DFT results

near-interface V_Ga-2H complex at Al2O3 on GaN(0001), interface 1 (Al2O3 on Ga-polar GaN(0001)), 0.8 Å into the GaN by r2SCAN (remark: one site in one model; includes a wider rearrangement of the stack; not checked against measurements) => binding energy (positive if bound) relative to 2 separate atoms of interstitial H 5.1 Å into the GaN (Fermi level at the CBM of GaN) 6.97 eV